* CsCu2SbCl6 [R-3, rhombohedral]: r2SCAN+rVV10 m_e* in the ab plane 0.64 m₀, electron m* (∥ c) 3.3 m₀
* CrSeBr [Pmmn, orthorhombic]: r2SCAN+rVV10 conduction-band effective mass along b 0.22 m₀, electron effective mass along a 6.0 m₀, electron m* (∥ c) 12 m₀
* Fr4Ca3Cl10 [I4/mmm, tetragonal]: r2SCAN+rVV10 m_e* in the ab plane 0.41 m₀, electron m* (∥ c) 1.0 m₀
* K2CdGeTe4 [I-42m, tetragonal]: r2SCAN+rVV10 m_e* in the ab plane 0.32 m₀, electron m* (∥ c) 0.33 m₀
* PtRuO4 [P21/c, monoclinic]: r2SCAN meta-GGA conduction-band effective mass along b 0.74 m₀, effective mass of electrons at an angle of 12° to [10−1] 0.75 m₀, effective mass of electrons at an angle of 12° to [101] 0.88 m₀
* Rb4Cd2PbSn [Amm2, orthorhombic]: r2SCAN meta-GGA electron effective mass along a 0.36 m₀, conduction-band effective mass along b 0.55 m₀, electron m* (∥ c) 1.3 m₀
* Na2MnGe2Se6 [I4/mcm, tetragonal]: r2SCAN+rVV10 m_e* in the ab plane 0.77 m₀, electron m* (∥ c) 0.67 m₀
* LiZn4As3 [R-3m]: r2SCAN meta-GGA m_e* in the ab plane 0.22 m₀, electron m* (∥ c) 0.25 m₀
* LaAuOS [Cmme, orthorhombic]: r2SCAN meta-GGA electron effective mass along a 0.50 m₀, conduction-band effective mass along b 1.2 m₀, electron m* (∥ c) 2.0 m₀
* Ca3Ga3NbSi2O14 [P321]: r2SCAN meta-GGA m_e* in the ab plane 14 m₀, electron m* (∥ c) 0.67 m₀
* TlMnSbCl6 [P312, trigonal]: r2SCAN+U+rVV10 m_e* in the ab plane 1.4 m₀, electron m* (∥ c) 0.99 m₀
* CsLuFeS3 [Cmcm, orthorhombic]: r2SCAN+rVV10 electron effective mass along a 1.4 m₀, electron m* (∥ c) 4.7 m₀, conduction-band effective mass along b 18 m₀
* Ba2TcO4 [I4/mmm, tetragonal]: r2SCAN meta-GGA m_e* in the ab plane 0.51 m₀, electron m* (∥ c) 2.3 m₀
* C2H8NO3P [P212121, orthorhombic]: r2SCAN+rVV10 electron effective mass along a 0.90 m₀, electron m* (∥ c) 1.2 m₀, conduction-band effective mass along b 1.3 m₀
* CrN2 [P-6m2, hexagonal]: r2SCAN meta-GGA m_e* in the ab plane 1.0 m₀, electron m* (∥ c) 1.8 m₀
* CsDyMo2O8 [P2/c, monoclinic]: r2SCAN meta-GGA effective mass of electrons along the ab-plane normal 2.2 m₀, conduction-band effective mass along b 2.3 m₀, electron effective mass along a 21 m₀
* Rb2Ga3 [I4/mmm, tetragonal]: r2SCAN meta-GGA m_e* in the ab plane 0.23 m₀, electron m* (∥ c) 0.34 m₀
* MgZnSe2 [Pmn21, orthorhombic]: r2SCAN+rVV10 electron effective mass along a 0.17 m₀, electron m* (∥ c) 0.19 m₀, conduction-band effective mass along b 0.19 m₀
* RbTbSe2 [R-3m]: r2SCAN+rVV10 m_e* in the ab plane 0.45 m₀, electron m* (∥ c) 0.68 m₀
* GeO2 [P1, triclinic]: r2SCAN meta-GGA effective mass of electrons at an angle of 7° to [101] 0.42 m₀, effective mass of electrons at an angle of 16° to [1−10] 0.49 m₀, effective mass of electrons at an angle of 15° to [11−1] 0.55 m₀
* RbTlPtF6 [P312, trigonal]: r2SCAN meta-GGA m_e* in the ab plane 6.6 m₀, electron m* (∥ c) 3.0 m₀
* C5H8ClN3 [C2/m]: r2SCAN+rVV10 electron effective mass m_e* at 3° from c 1.9 m₀, conduction-band effective mass along b 6.0 m₀, electron effective mass at 3° from the normal to the bc plane 9.4 m₀
* Na2BiInO4 [P2/m, monoclinic]: r2SCAN meta-GGA electron effective mass along a 0.41 m₀, conduction-band effective mass along b 0.42 m₀, effective mass of electrons along the ab-plane normal 6.0 m₀
* C4H3KN2O2S [P2/c]: r2SCAN+rVV10 electron effective mass m_e* at 3° from c 4.9 m₀, conduction-band effective mass along b 13 m₀, electron effective mass at 3° from the normal to the bc plane 14 m₀
* CaScAlSiO6 [P21/c, monoclinic]: r2SCAN meta-GGA electron effective mass along a 2.4 m₀, conduction-band effective mass along b 7.3 m₀, effective mass of electrons along the ab-plane normal 8.3 m₀
* C4H10CuIN2 [C2/m, monoclinic]: r2SCAN+rVV10 electron mass 12° off the a-axis 0.38 m₀, conduction-band effective mass along b 0.82 m₀, electron effective mass at 12° from the normal to the ab plane 1.3 m₀
* PBr3 [Pnma, orthorhombic]: r2SCAN+rVV10 electron m* (∥ c) 1.1 m₀, conduction-band effective mass along b 1.3 m₀, electron effective mass along a 3.4 m₀
* Rb2NaZrOF5 [I4mm]: r2SCAN meta-GGA m_e* in the ab plane 9.4 m₀, electron m* (∥ c) 22 m₀
* Ba2TaO5 [Pnma, orthorhombic]: r2SCAN meta-GGA conduction-band effective mass along b 2.7 m₀, electron m* (∥ c) 7.0 m₀, electron effective mass along a 12 m₀
* AlAsS4 [I222, orthorhombic]: r2SCAN+rVV10 electron m* (∥ c) 0.72 m₀, conduction-band effective mass along b 0.96 m₀, electron effective mass along a 1.9 m₀
* PbPu(AsO4)2 [C2/m, monoclinic]: r2SCAN meta-GGA electron effective mass along a 3.0 m₀, conduction-band effective mass along b 4.0 m₀
* K2S3 [Cmc21, orthorhombic]: r2SCAN+rVV10 electron effective mass along a 0.30 m₀, electron m* (∥ c) 0.70 m₀, conduction-band effective mass along b 4.8 m₀